Calculated properties

Substitutional Ni on the Ti site in rutile titanium(IV) oxide (P4<sub>2</sub>/mnm) (charge -2, spin 1, about D2h symmetry, nucleus: Ni with 6 O at 2.04 to 2.05 Å, part of the defect and with the most spin) was studied in r²SCAN on HSE06 geometries (remark: transition-metal guests' couplings missed their lab check; much of the isotropic part may be the PAW potential's error; the orbital term is left out, and may be large), where its isotropic ⁶¹Ni hyperfine coupling a equals 61.6 MHz.
Within harmonic transition-state theory on RPBE//rev-vdW-DF2, scission of surface-bound COOH into surface-bound CO and OH on the Al/Ru termination of RuAl(110) (remark: the saddle is mainly another motion than the bond's breaking) is found to have a log10 of the forward rate constant in s⁻¹ (200 °C) of 7.5, a log10 of the forward rate constant in s⁻¹ (300 °C) of 8.4, a log10 of the forward rate constant in s⁻¹ (400 °C) of 9.0 and a log10 of the backward rate constant in s⁻¹ (300 °C, per site at unit coverages) of -4.0.
An N atom (in C2H5N; bonded to 2 C, and to 2 Co of the surface) of the adsorbed product of the step NMe2* → MeN=CH2* + H* (earlier: NMe2 is adsorbed alone) on uncovered (0001) face of cobalt (adsorbed at a surface density of 1.19 × 10¹⁴ per cm²) was studied in RPBE ΔSCF on r²SCAN+rVV10 geometries (remark: its lab check passed, but had no case like this; the product may have lower forms), where its core-level N 1s binding energy (from the Fermi level, calibrated to one measured line) equals 398.39 eV.
Substitutional Sn on the Os site in OsAl (Pm-3m) (rich limits from the elemental reference phases or the onset of spontaneous vacancy formation, neglecting secondary compound phases) was studied in optB86b-vdW on r²SCAN geometries (remark: not checked against measurements), where its solution energy (Os-rich, Sn from bulk Sn) equals 1.35 eV and its solution energy (Al-rich, Sn from bulk Sn) equals 0.61 eV.
Within DFT-r2SCAN, an In atom (bonded to 5 O; 3.82 Å from the defect) at an O vacancy holding one H (charge -1; as H on metal; the missing O was bonded to 3 In; nearest metals In at 2.0 Å, In at 2.1 Å, In at 2.3 Å, In at 3.1 Å and In at 3.3 Å) in amorphous In-Ga-Zn-O (In:Ga:Zn = 4:1:1) (remark: not checked against measurements; a learned potential made the glass; metals trap two of the electrons, and in HSE06 such forms are almost never as stable as charge +1; includes a lasting rearrangement of the glass; without the cell's charged background, about 0.2 eV higher per unit of positive charge; with the core hole its sign may differ) is found to have an initial-state In 1s binding-energy shift (relative to its element's mean in the defect-free film) of -0.25 eV and an initial-state In 1s binding-energy shift (relative to the same atom without the defect) of -0.45 eV.
Cu(W) Σ11 (332)/[1-10] symmetric tilt grain boundary, fcc Cu host with W at the boundary (lowest-energy site, one solute atom per 1.20 nm²) was studied in DFT-r2SCAN, where its shortest W-Cu distance from the solute equals 2.54 Å, its Bader charge of the W solute equals 0.59 e, its Hirshfeld magnetic moment of the W solute equals 0.00 μB and its Voronoi volume of the W solute equals 13.3 Å³.
Within r²SCAN+rVV10 on rescaled r²SCAN geometries, P at a vacancy trap on the Ti sublattice of titanium trialuminide (I4/mmm) (P with 3 Ti and 9 Al neighbors, one Al leaving its site to form the antisite Al_Ti, incl. vacancy formation, μ_P from PH<sub>3</sub> consumed and H<sub>2</sub> released, μ_Ti from pure Ti) (remark: not checked against measurements) is found to have a solution energy (without zero-point energy) of 1.76 eV and a solution energy (with zero-point energy from r2SCAN) of 1.56 eV.
The metal atom (of those within 4 Å) whose 1s level changes most at interstitial H (charge +1) in amorphous In-Ga-Zn-O (In:Ga:Zn = 5:1:6) was studied in DFT-r2SCAN (remark: such values missed their lab check, which had only other elements; a learned potential made the glass; some sites include a lasting rearrangement of the glass), where its size of the quadrupole coupling C_Q of ¹¹⁵In (mean over 13 sites where that is In) equals 224 MHz, its size of the quadrupole coupling C_Q of ¹¹⁵In (lowest of 13 sites where that is In) equals 125 MHz, its size of the quadrupole coupling C_Q of ¹¹⁵In (highest of 13 sites where that is In) equals 340 MHz and its scatter (1σ) of the size of the quadrupole coupling C_Q of ¹¹⁵In (over 13 sites where that is In) equals 63 MHz.
The band of the antisymmetric C-H stretch of CH2 bonded to C and N (the higher in wavenumber of 2 such; 2 modes per cell) at the reacting site after the step Hf(NEtMe)4 → Hf(NEtMe)3* + NEtMe* on clean Ge(100)-p(2×2) with buckled dimers (cell area 1.3 nm²) was studied in r²SCAN+rVV10 (remark: not checked against measurements; the product may have lower forms), where its infrared intensity (per cell, field normal to the surface) equals 3.4 km/mol.
Within HSE06 ΔSCF on r²SCAN geometries, a Ga atom (neighbours O at 1.80, 1.84, 1.85 and 1.85 Å; nearest metal Ga at 3.09 Å) in amorphous gallium-zinc oxide (1:2 Ga:Zn) (sample 7, generated by quenching, no defect introduced) (remark: not checked against measurements; a learned potential made the glass) is found to have a core-level Ga 2p binding-energy shift (relative to its element's mean in the defect-free film) of -0.09 eV.
Within transition-state theory on RPBE//r²SCAN+rVV10, the reaction Ga-N-H* + SiH2I2 → Ga-N-SiH2I* + HI (next cycle's ligand exchange; following N-H* + GaMe3 → N-GaMe2* + CH4 and then N-GaMe2* + NH3 → N-GaMe(NH2)* + CH4 and then N-GaMe(NH2)* + NH3 → N-Ga(NH2)2* + CH4; the grafted Ga is bonded to one N and one NH2 of the surface) on β-Si<sub>3</sub>N<sub>4</sub>(0001) slab with 6.0 NH<sub>2</sub> and 6.0 NH surface sites per nm² (1.50 nm² supercell) (remark: r2SCAN+rVV10 missed its lab check on barriers; a higher saddle may lie on the way) is found to have a log10 of the rate of crossing the barrier in s⁻¹ (from the gas at 1 Torr, per free site, 400 °C) of -2.7, a log10 of the rate constant of crossing the barrier in s⁻¹ (from the adsorbed state, 100 °C) of 1.1, a log10 of the rate constant of crossing the barrier in s⁻¹ (from the adsorbed state, 200 °C) of 3.6, a log10 of the rate constant of crossing the barrier in s⁻¹ (from the adsorbed state, 300 °C) of 5.2 and a log10 of the rate constant of crossing the barrier in s⁻¹ (from the adsorbed state, 400 °C) of 6.4.
Within transition-state theory with Eckart tunneling on PW6B95-D3(BJ)//ωB97X-D3(BJ), the vapor-phase protonolysis of Al(CH<sub>3</sub>CH(CH<sub>3</sub>)O)(CH<sub>3</sub>)<sub>2</sub> with HI, yielding Al(CH<sub>3</sub>CH(CH<sub>3</sub>)O)(CH<sub>3</sub>)I + CH<sub>4</sub> (remark: the same calculation in ωB97M-V missed its lab check on rates) is found to have a log10 of the rate constant in cm³ molecule⁻¹ s⁻¹ (100 °C, high-pressure limit) of -15.7, a log10 of the rate constant in cm³ molecule⁻¹ s⁻¹ (200 °C, high-pressure limit) of -15.4, a log10 of the rate constant in cm³ molecule⁻¹ s⁻¹ (300 °C, high-pressure limit) of -15.1 and a log10 of the rate constant in cm³ molecule⁻¹ s⁻¹ (400 °C, high-pressure limit) of -14.9.
N at a vacancy trap on the Si sublattice of nickel disilicide (Fm-3m) was studied in DFT-r2SCAN (remark: not checked against measurements), where its log10 of the vacancies per host atom needed to trap half of the N (100 °C) equals -3.4, its log10 of the vacancies per host atom needed to trap half of the N (400 °C) equals -2.0 and its log10 of the vacancies per host atom needed to trap half of the N (800 °C) equals -1.4.
the reaction Mo(CH2CHCH2)Cp(CO)2* → MoCp(CO)2* + CH2CHCH2* on Mo(110) precovered with 11.4 O per nm² (surface cell area 1.75 nm²) was studied in RPBE//rev-vdW-DF2 (remark: the layer rearranges into a higher form than its reference, and a lower one may exist; the layer has a lower arrangement that the search missed; the reactant is unbound in this method, so this means little), where its activation barrier from the adsorbed reactant equals 0.45 eV.
An O atom (of a hydroxyl; neighbours Ga at 1.88 Å (which has 4 O), In at 2.22 Å (5 O); H at 0.978 Å; 0.98 Å from the defect) at interstitial H (charge +1; as a hydroxyl; nearest metals Ga at 2.3 Å, Zn at 2.5 Å, In at 2.6 Å, Ga at 3.0 Å and In at 3.2 Å) in amorphous In-Ga-Zn-O (In:Ga:Zn = 2:3:1) (1 eV broadening applied, energy calibrant: measured ZnO peak) was studied in r²SCAN with half a core hole (remark: not checked against measurements; a learned potential made the glass), where its peak cross-section of the O K-edge absorption (1st of 2 peaks) equals 1.40 Mb and its peak cross-section of the O K-edge absorption (2nd of 2 peaks) equals 0.44 Mb.
Ge on Al's site next to O on N's site in wurtzite AlN (P63mc) (charge -1, spin 1/2, about C1 symmetry, nucleus: Ge with 2 N at 1.98 to 2.02 Å, part of the defect and with the most spin) was studied in DD-PBE0 on HSE06 geometries (remark: this charge is never the stable one; the isotropic part lacks core polarization), where its isotropic ⁷³Ge hyperfine coupling a equals 10.8 MHz and its axial ⁷³Ge hyperfine coupling b (A∥ = a + 2b) equals -19.6 MHz.
Within r²SCAN+rVV10, BCl3 adsorbed on GaN(0001), with H on three in four of the top Ga atoms (coverage 0.95 per nm², intact) (remark: not checked against measurements; the slab has an unscreened polarization field; a bond of the surface opens) is found to have an adsorption energy (negative if bound) of -1.81 eV.
Substitutional Mo on the Al site in Ta<sub>2</sub>AlC (P6<sub>3</sub>/mmc) was studied in PBEsol on r²SCAN geometries (remark: not checked against measurements), where its solution energy (against bulk Mo and bulk Al) equals 1.28 eV.
bulk GaN (P63mc) in which arsenic occupies 2.78% of the nitrogen positions (impurity density 1.2×10²¹ cm⁻³) (neutral dopants in a periodic supercell, undoped r2SCAN lattice parameters, without SOC) was studied in LAK on r²SCAN geometries (remark: not checked against measurements), where its computed band gap of the undoped host equals 2.704 eV and its computed gap between the doped cell's filled and empty bands (at the sampled k-points) equals 2.229 eV.
Pb on Al's site in YAG (Y3Al5O12) (Ia-3d) (on the 16a site with 6 O neighbours at a mean 1.92 Å, with the pure elements as reservoirs) was studied in r²SCAN with HSE06 band edges (remark: not checked against measurements), where its formation energy with Fermi level in mid gap equals 7.40 eV and its most stable charge with Fermi level in mid gap equals 1 e.
Within DFT-r2SCAN, an As antisite on the Ga site complexed with substitutional Zn on the Ga site in gallium monoarsenide (most stable configuration of each charge state) is found to have a transition level above valence band (+1/0) of 0.44 eV, a pressure coefficient of the transition level's height above the valence band (+1/0) of 15 meV/GPa and a pressure coefficient of the transition level's depth below the conduction band (+1/0) of 96 meV/GPa.
In<sub>2</sub>O<sub>3</sub>:Ce (Ia-3, 6.25% of In sites, [Ce] = 1.9×10²¹ cm⁻³) (dopants: neutral and periodic, site neighbors: 6 O, lattice: undoped r2SCAN, site symmetry: 2, SOC: off) was studied in HSE06 on r²SCAN geometries (remark: not checked against measurements; another form is close in energy, and other methods may prefer it; dopant states pin the Fermi level, so the carrier count is an estimate), where its shift of the valence band edge on doping (aligned at the host's cores) equals -0.039 eV, its spectral weight kept by the valence band edge equals 81 %, its share of the valence band edge on Ce equals 1.9 %, its spin splitting of the valence band edge (minority minus majority) equals -0.009 eV, its shift of the conduction band edge on doping (aligned at the host's cores) equals 0.255 eV and its spectral weight kept by the conduction band edge equals 90 %.
Within DFT-r2SCAN, an O atom (bonded to 3 In; 3.94 Å from the defect) at interstitial H (charge +1; as a hydroxyl; nearest metals Ga at 2.5 Å, In at 2.6 Å, In at 2.9 Å, In at 3.0 Å and In at 3.1 Å) in amorphous indium-gallium oxide (3:1 In:Ga) (remark: such values missed their lab check; a learned potential made the glass) is found to have a quadrupole coupling C_Q of ¹⁷O of 4.78 MHz and a field-gradient asymmetry η of 0.37.
Within r²SCAN-D4//ωB97X-D3(BJ), the gas-phase oxidative addition Rh(C<sub>2</sub>H<sub>4</sub>)(acac) + HF -> RhH(C<sub>2</sub>H<sub>4</sub>)(acac)F (acac = acetylacetonate) (acac: acetylacetonate) (remark: the same calculation in ωB97M-V missed its lab check on activation energies) is found to have an activation enthalpy at 298 K (from separated reactants, singlet path) of -28.4 kJ/mol.